learned potential, on a structure that it relaxed and DFT didn't gives the (112) surface of WAl3 in I4/mmm (slab: large) a CO adsorption energy E$_{ads}$ by machine-learned force field (MLFF-optimised geometry, not re-optimised with DFT) of -1.96 eV.

learned potential, on a structure that it relaxed and DFT didn't predicts that a (131)-oriented Na$_2$HfTe$_3$ surface in C2/m (slab: large) has a CO adsorption energy E$_{ads}$ by machine-learned force field (MLFF-optimised geometry, not re-optimised with DFT) of -0.65 eV.

learned potential, on a structure that it relaxed and DFT didn't predicts that a (001)-oriented V$_4$Pd$_2$C$_3$ surface in C2/m has a CO adsorption energy E$_{ads}$ by machine-learned force field (MLFF-optimised geometry, not re-optimised with DFT) of -1.89 eV.

learned potential, on a structure that it relaxed and DFT didn't gives a (10-10)-oriented ZrTa$_2$AlC$_2$ surface in P6$_3$/mmc (slab: large) a CO adsorption energy E$_{ads}$ by machine-learned force field (MLFF-optimised geometry, not re-optimised with DFT) of -1.23 eV.

learned potential, on a structure that it relaxed and DFT didn't predicts that a (110)-oriented Nb$_4$O$_5$N$_3$ surface in Cm (slab: large) has a CO adsorption energy E$_{ads}$ by machine-learned force field (MLFF-optimised geometry, not re-optimised with DFT) of -0.59 eV.

learned potential, on a structure that it relaxed and DFT didn't gives a (001)-oriented ZrIrHg surface in Cmcm a CO adsorption energy E$_{ads}$ by machine-learned force field (MLFF-optimised geometry, not re-optimised with DFT) of -1.53 eV.

learned potential, on a structure that it relaxed and DFT didn't predicts that a (011)-oriented RhAuSn$_2$ surface in Pmma has a CO adsorption energy E$_{ads}$ by machine-learned force field (MLFF-optimised geometry, not re-optimised with DFT) of -1.42 eV.

learned potential, on a structure that it relaxed and DFT didn't gives the (10-12) surface of HfTi2Ru2Ir in P-3m1 a CO adsorption energy E$_{ads}$ by machine-learned force field (MLFF-optimised geometry, not re-optimised with DFT) of -1.94 eV.

learned potential, on a structure that it relaxed and DFT didn't gives a (001)-oriented TlCu$_3$S$_2$ surface in C2/m a CO adsorption energy E$_{ads}$ by machine-learned force field (MLFF-optimised geometry, not re-optimised with DFT) of -0.20 eV.

learned potential, on a structure that it relaxed and DFT didn't gives a (001)-oriented Ti$_2$TaOs$_2$Ag$_2$ surface in I4/mmm a CO adsorption energy E$_{ads}$ by machine-learned force field (MLFF-optimised geometry, not re-optimised with DFT) of -0.13 eV.

learned potential, on a structure that it relaxed and DFT didn't gives a (10-1)-oriented ScZr$_5$N$_6$ surface in C2/m a CO adsorption energy E$_{ads}$ by machine-learned force field (MLFF-optimised geometry, not re-optimised with DFT) of -0.63 eV.

learned potential, on a structure that it relaxed and DFT didn't predicts that a (0001)-oriented Rh$_2$PtSn surface in R-3m has a CO adsorption energy E$_{ads}$ by machine-learned force field (MLFF-optimised geometry, not re-optimised with DFT) of -1.27 eV.